First-principles data

Task: estimate the WC result for the (110) facet of Sn₅Te₆ (space group No. 12) (d_slab = 6.2 Å) (remark: doubtful: it includes the strain energy of another functional's geometry).
Answer: surface energy γ 0.30 J m-2

Task: estimate the r2SCAN meta-GGA result for the (001) surface of Hf6Fe5Co (space group Immm) (13.2 Å film) (remark: doubtful).
Answer: surface energy γ 2.21 J m-2

Task: estimate the SevenNet-l3i5 (machine-learned potential) result for the (101) facet of Ag₆As₅Ba₂ (space group No. 139) (d_slab = 4.5 Å).
Answer: surface energy γ 0.39 J m-2

Task: estimate the r2SCAN+SOC result for the (100) surface of V5Ru2 (space group C2/m) (9.3 Å film) (remark: doubtful: it includes the strain energy of another functional's geometry).
Answer: surface energy γ 3.37 J m-2

Q: What does PET-OMat-S (machine-learned potential) give for the (101) facet of CaSc₄Zn₅ (space group No. 123) (d_slab = 6.6 Å)?
A: The surface energy γ is 1.18 J m-2.

Task: estimate the PET-OMAD-S (machine-learned potential) result for the (100) facet of BiSc₃Te₂ (space group No. 139) (d_slab = 8.3 Å).
Answer: surface energy γ 0.82 J m-2

Task: estimate the DFT (PBEsol) result for the (112̄0) facet of Co₃NiPt₂Si₃ (space group No. 156) (d_slab = 5.7 Å).
Answer: surface energy γ 2.09 J m-2

Q: What does DFT (PBEsol) give for the (010) surface of La3Ni2Ge2 (space group Immm) (8.6 Å film)?
A: The surface energy γ is 1.17 J m-2.

Q: What does HSE06 hybrid DFT give for the (001) facet of NbTi₂ (space group No. 139) (d_slab = 17.5 Å) (remark: doubtful: it includes the strain energy of another functional's geometry)?
A: The surface energy γ is 1.64 J m-2.

Task: estimate the HSE06 hybrid DFT result for the (10-10) surface of NbCoP (space group P-62m) (10.4 Å film) (remark: doubtful: it includes the strain energy of another functional's geometry).
Answer: surface energy γ 2.89 J m-2

Q: What does DFT-LDA give for the (101) facet of CoSnTi₄ (space group No. 124) (d_slab = 4.0 Å) (remark: doubtful: it includes the strain energy of another functional's geometry)?
A: The surface energy γ is 1.80 J m-2.

Task: estimate the HSE06 hybrid DFT result for the (100) facet of AlTi₄ (space group No. 74) (d_slab = 8.8 Å) (remark: doubtful: it includes the strain energy of another functional's geometry).
Answer: surface energy γ 2.15 J m-2

Task: estimate the HSE06 hybrid DFT result for the (100) surface of BaAuIn3 (space group I4mm) (9.5 Å film) (remark: doubtful: it includes the strain energy of another functional's geometry).
Answer: surface energy γ 0.67 J m-2

Q: What does HISS give for the (010) facet of Al₃As₄Ga₂Sb (space group No. 44) (d_slab = 8.2 Å) (remark: doubtful: it includes the strain energy of another functional's geometry)?
A: The surface energy γ is 0.77 J m-2.

Task: estimate the DFT (PBEsol) result for the (001) surface of Ir2In5 (space group C2/c) (7.6 Å film).
Answer: surface energy γ 0.96 J m-2

Task: estimate the HSE12s result for the (10-11) surface of RuPt (space group R-3m) (9.3 Å film) (remark: doubtful: it includes the strain energy of another functional's geometry).
Answer: surface energy γ 2.43 J m-2